Calculated properties

VCr3Ir4 (space group I4/mmm) by r²SCAN+SOC → iridium orbital moment m_orb for S ∥ c 0.007 μB, Ir orbital magnetic moment (spin quantization axis along a) 0.020 μB
Sc4Co3Au (space group P4/mmm) by r²SCAN+SOC → scandium orbital moment m_orb for S ∥ c -0.015 μB, Sc orbital magnetic moment (spin quantization axis along a) -0.020 μB, Au orbital magnetic moment (spin quantization axis along a) 0.022 μB
NiPt2Ag (space group R-3m) by r²SCAN+SOC → nickel orbital moment m_orb for S ∥ c 0.045 μB, platinum orbital moment m_orb for S ∥ c 0.029 μB, Ni orbital magnetic moment (spin quantization axis along a) 0.008 μB, Pt orbital magnetic moment (spin quantization axis along a) 0.059 μB
Mn2Pd5Au5 (space group C2/m) by r²SCAN+SOC → local orbital moment on Mn with [1 0 0.13] as the spin quantisation axis 0.007 μB, Mn orbital moment for magnetization along the b axis 0.014 μB
MnPdAu2 (space group P4/mmm) by r²SCAN+SOC → manganese orbital moment m_orb for S ∥ c 0.008 μB, palladium orbital moment m_orb for S ∥ c 0.007 μB, Mn orbital magnetic moment (spin quantization axis along a) 0.005 μB
MnTiSe3 (space group C2/m) by r²SCAN+SOC → local orbital moment on Mn with [1 0 −0.69] as the spin quantisation axis 0.017 μB, Mn orbital moment for magnetization along the b axis 0.013 μB
FeCo4Al5 (space group P4/mmm) by r²SCAN+SOC → iron orbital moment m_orb for S ∥ c 0.042 μB, Fe orbital magnetic moment (spin quantization axis along a) 0.046 μB
MnOF (space group Imma) by r²SCAN+SOC → local orbital moment on O with [0 1 −0.02] as the spin quantisation axis 0.001 μB, Mn orbital magnetic moment (spin quantization axis along a) -0.003 μB, O orbital magnetic moment (spin quantization axis along a) -0.003 μB
MoCo2Ir (space group Cmcm) by r²SCAN+SOC → molybdenum orbital moment m_orb for S ∥ c 0.007 μB, Mo orbital moment for magnetization along the b axis -0.005 μB, Ir orbital moment for magnetization along the b axis 0.010 μB
Ti2V3Cr (space group R-3m) by r²SCAN+SOC → chromium orbital moment m_orb for S ∥ c -0.013 μB, Cr orbital magnetic moment (spin quantization axis along a) -0.008 μB
La2CoAgN (space group P4/mmm) by r²SCAN+SOC → La orbital magnetic moment (spin quantization axis along a) -0.005 μB, lanthanum orbital moment m_orb for S ∥ c -0.008 μB, cobalt orbital moment m_orb for S ∥ c 0.081 μB, nitrogen orbital moment m_orb for S ∥ c -0.003 μB
MnNi2Au (space group P4/mmm) by r²SCAN+SOC → manganese orbital moment m_orb for S ∥ c 0.006 μB, Mn orbital magnetic moment (spin quantization axis along a) 0.013 μB, Ni orbital magnetic moment (spin quantization axis along a) 0.034 μB
TaNiRhGa (space group I-4m2) by r²SCAN+SOC → tantalum orbital moment m_orb for S ∥ c -0.006 μB, gallium orbital moment m_orb for S ∥ c -0.007 μB
CaMg2VF8 (space group Cmmm) by r²SCAN+SOC → vanadium orbital moment m_orb for S ∥ c -0.027 μB
Co4Ni8Pt (space group C2/m) by r²SCAN+SOC → local orbital moment on Pt with [1 0 0.47] as the spin quantisation axis 0.113 μB, orbital magnetic moment of platinum with spins along [3 0 −4] 0.119 μB
Zr2CoNi6 (space group C2/m) by r²SCAN+SOC → local orbital moment on Zr with [0.54 0 1] as the spin quantisation axis -0.003 μB, local orbital moment on Co with [0.54 0 1] as the spin quantisation axis 0.076 μB, Zr orbital moment for magnetization along the b axis -0.009 μB
ZnV2Te4 (space group I4_1/amd) by r²SCAN+SOC → tellurium orbital moment m_orb for S ∥ c 0.020 μB, Te orbital magnetic moment (spin quantization axis along a) 0.018 μB
Sc2Co2Si (space group C2/c) by r²SCAN+SOC → local orbital moment on Sc with [1 0 −0.81] as the spin quantisation axis -0.003 μB, local orbital moment on Co with [1 0 −0.81] as the spin quantisation axis 0.036 μB
Sr3Ni2Rh7 (space group R-3m) by r²SCAN+SOC → Ni orbital magnetic moment (spin quantization axis along a) 0.048 μB
Sc2MnFe2 (space group Pmmn) by r²SCAN+SOC → Mn orbital moment for magnetization along the b axis 0.012 μB, Fe orbital moment for magnetization along the b axis 0.047 μB, scandium orbital moment m_orb for S ∥ c -0.004 μB, manganese orbital moment m_orb for S ∥ c 0.003 μB, iron orbital moment m_orb for S ∥ c 0.048 μB
Mn2CoRu (space group P4/mmm) by r²SCAN+SOC → manganese orbital moment m_orb for S ∥ c 0.019 μB, cobalt orbital moment m_orb for S ∥ c 0.047 μB, ruthenium orbital moment m_orb for S ∥ c 0.072 μB, Mn orbital magnetic moment (spin quantization axis along a) 0.023 μB, Ru orbital magnetic moment (spin quantization axis along a) 0.069 μB
TaCoRuAl (space group F-43m) by r²SCAN+SOC → Ru orbital magnetic moment (spin quantization axis along a) 0.003 μB
CrPd2Pt (space group P4/mmm) by r²SCAN+SOC → chromium orbital moment m_orb for S ∥ c 0.062 μB, Cr orbital magnetic moment (spin quantization axis along a) 0.037 μB
SrCoPdGe2 (space group I-4m2) by r²SCAN+SOC → cobalt orbital moment m_orb for S ∥ c 0.071 μB